Calculated properties

a fit to the RPA's screening (on r2SCAN's bands) predicts that SrTiN2 in P4/nmm has an inverse range of the screening of 1.38 Å⁻¹.
a fit to the RPA's screening (on r2SCAN's bands) gives 2H-copper scandium oxide an inverse range of the screening of 1.37 Å⁻¹.